Mg30NiVO32 in P4/mmm by r²SCAN+U -> average partial charge on magnesium by Bader partitioning 1.74 e, average partial charge on nickel by Bader partitioning 1.26 e, average partial charge on vanadium by Bader partitioning 1.44 e, average partial charge on oxygen by Bader partitioning -1.72 e
Bi2CuTaO6 in P2_1/c by DFT-r2SCAN -> average partial charge on bismuth by Bader partitioning 1.95 e, average partial charge on copper by Bader partitioning 0.72 e, average partial charge on tantalum by Bader partitioning 2.99 e, average partial charge on oxygen by Bader partitioning -1.27 e
C14H11BrClNO in P-1 by r²SCAN+rVV10 -> average partial charge on carbon by Bader partitioning 0.12 e, average partial charge on hydrogen by Bader partitioning 0.11 e, average partial charge on oxygen by Bader partitioning -1.21 e, average partial charge on nitrogen by Bader partitioning -1.34 e, average partial charge on bromine by Bader partitioning -0.06 e, average partial charge on chlorine by Bader partitioning -0.26 e
Y2PdPt3Al4 in P-4m2 by DFT-r2SCAN -> average partial charge on yttrium by Bader partitioning 1.82 e, average partial charge on palladium by Bader partitioning -1.49 e, average partial charge on platinum by Bader partitioning -3.16 e, average partial charge on aluminum by Bader partitioning 1.83 e
Ca3Pt4Si4 in Immm by DFT-r2SCAN -> average partial charge on calcium by Bader partitioning 1.45 e, average partial charge on platinum by Bader partitioning -1.94 e, average partial charge on silicon by Bader partitioning 0.85 e
Sr3Zn2Si4 in C2/m by DFT-r2SCAN -> average partial charge on strontium by Bader partitioning 1.37 e, average partial charge on zinc by Bader partitioning -0.27 e, average partial charge on silicon by Bader partitioning -0.89 e
Na3USe4 in Cmmm by r²SCAN+rVV10 -> average partial charge on sodium by Bader partitioning 0.86 e, average partial charge on uranium by Bader partitioning 2.02 e, average partial charge on selenium by Bader partitioning -1.15 e
TaPtSi in P-62m by DFT-r2SCAN -> average partial charge on tantalum by Bader partitioning 1.35 e, average partial charge on platinum by Bader partitioning -1.66 e, average partial charge on silicon by Bader partitioning 0.31 e
ZnIn2Ga in P4/mmm by DFT-r2SCAN -> average partial charge on zinc by Bader partitioning -0.07 e, average partial charge on indium by Bader partitioning 0.08 e, average partial charge on gallium by Bader partitioning -0.09 e
La3Mg7Ge4 in C2/m by DFT-r2SCAN -> average partial charge on lanthanum by Bader partitioning 1.23 e, average partial charge on magnesium by Bader partitioning 1.04 e, average partial charge on germanium by Bader partitioning -2.74 e
Tl2Ag2MnO6 in C2/m by DFT-r2SCAN -> average partial charge on thallium by Bader partitioning 1.57 e, average partial charge on silver by Bader partitioning 0.60 e, average partial charge on manganese by Bader partitioning 1.98 e, average partial charge on oxygen by Bader partitioning -1.06 e
Hf5Co4Pd in P4/mmm by DFT-r2SCAN -> average partial charge on hafnium by Bader partitioning 1.40 e, average partial charge on cobalt by Bader partitioning -1.37 e, average partial charge on palladium by Bader partitioning -1.50 e
Ba8PdPt2Au in P2/m by DFT-r2SCAN -> average partial charge on barium by Bader partitioning 0.92 e, average partial charge on palladium by Bader partitioning -1.79 e, average partial charge on platinum by Bader partitioning -1.94 e, average partial charge on gold by Bader partitioning -1.72 e
CaCu2ZnGa in Imm2 by DFT-r2SCAN -> average partial charge on calcium by Bader partitioning 1.42 e, average partial charge on copper by Bader partitioning -0.45 e, average partial charge on zinc by Bader partitioning -0.16 e, average partial charge on gallium by Bader partitioning -0.36 e
Zr3Pd4Ga4 in Immm by DFT-r2SCAN -> average partial charge on zirconium by Bader partitioning 1.52 e, average partial charge on palladium by Bader partitioning -1.07 e, average partial charge on gallium by Bader partitioning -0.08 e
ScMnGa5 in P4/mmm by DFT-r2SCAN -> average partial charge on scandium by Bader partitioning 1.44 e, average partial charge on manganese by Bader partitioning 0.15 e, average partial charge on gallium by Bader partitioning -0.32 e
La3Mg2Rh3 in P6_3/mcm by DFT-r2SCAN -> average partial charge on lanthanum by Bader partitioning 1.09 e, average partial charge on magnesium by Bader partitioning 1.45 e, average partial charge on rhodium by Bader partitioning -2.04 e
Y8NiAg2 in C2/m by DFT-r2SCAN -> average partial charge on yttrium by Bader partitioning 1.06 e, average partial charge on nickel by Bader partitioning -3.03 e, average partial charge on silver by Bader partitioning -2.73 e
Y3Bi2S in P-3m1 by r²SCAN+rVV10 -> average partial charge on yttrium by Bader partitioning 1.70 e, average partial charge on bismuth by Bader partitioning -1.70 e, average partial charge on sulfur by Bader partitioning -1.69 e
C7H6O5 in P2_1/c by r²SCAN+rVV10 -> average partial charge on carbon by Bader partitioning 0.48 e, average partial charge on hydrogen by Bader partitioning 0.46 e, average partial charge on oxygen by Bader partitioning -1.23 e
TiV5Pt2 in P-4m2 by DFT-r2SCAN -> average partial charge on titanium by Bader partitioning 1.21 e, average partial charge on vanadium by Bader partitioning 0.71 e, average partial charge on platinum by Bader partitioning -2.38 e
GdCrRuO6 in Cc by r²SCAN+U -> average partial charge on gadolinium by Bader partitioning 2.28 e, average partial charge on chromium by Bader partitioning 2.08 e, average partial charge on ruthenium by Bader partitioning 2.14 e, average partial charge on oxygen by Bader partitioning -1.08 e
MnInSn2Se4 in P2/m by r²SCAN+rVV10 -> average partial charge on manganese by Bader partitioning 1.16 e, average partial charge on indium by Bader partitioning 0.89 e, average partial charge on tin by Bader partitioning 0.92 e, average partial charge on selenium by Bader partitioning -0.97 e
AgPdF4 in P2_1/c by DFT-r2SCAN -> average partial charge on silver by Bader partitioning 0.92 e, average partial charge on palladium by Bader partitioning 1.57 e, average partial charge on fluorine by Bader partitioning -0.62 e
Tm5Sb3 in P6_3/mcm by r²SCAN+rVV10 -> average partial charge on thulium by Bader partitioning 1.19 e, average partial charge on antimony by Bader partitioning -1.98 e
Ni9Cu2Zn in P4/mmm by DFT-r2SCAN -> average partial charge on nickel by Bader partitioning -0.05 e, average partial charge on copper by Bader partitioning 0.05 e, average partial charge on zinc by Bader partitioning 0.32 e
Ti6CON in P4_2nm by DFT-r2SCAN -> average partial charge on titanium by Bader partitioning 1.00 e, average partial charge on carbon by Bader partitioning -2.44 e, average partial charge on oxygen by Bader partitioning -1.53 e, average partial charge on nitrogen by Bader partitioning -2.04 e
C15H11ClO2 in P-1 by r²SCAN+rVV10 -> average partial charge on carbon by Bader partitioning 0.11 e, average partial charge on hydrogen by Bader partitioning 0.07 e, average partial charge on oxygen by Bader partitioning -1.14 e, average partial charge on chlorine by Bader partitioning -0.24 e
Rh2WO6 in P4_2/mnm by DFT-r2SCAN -> average partial charge on rhodium by Bader partitioning 1.51 e, average partial charge on tungsten by Bader partitioning 3.09 e, average partial charge on oxygen by Bader partitioning -1.02 e
La3Ni3In8 in C2/m by DFT-r2SCAN -> average partial charge on lanthanum by Bader partitioning 1.35 e, average partial charge on nickel by Bader partitioning -0.60 e, average partial charge on indium by Bader partitioning -0.28 e
CeSeSI2 in C2/m by r²SCAN+rVV10 -> average partial charge on cerium by Bader partitioning 1.83 e, average partial charge on selenium by Bader partitioning -0.24 e, average partial charge on sulfur by Bader partitioning -0.56 e, average partial charge on iodine by Bader partitioning -0.51 e
Sr2NBr in R-3m by DFT-r2SCAN -> average partial charge on strontium by Bader partitioning 1.43 e, average partial charge on nitrogen by Bader partitioning -2.02 e, average partial charge on bromine by Bader partitioning -0.85 e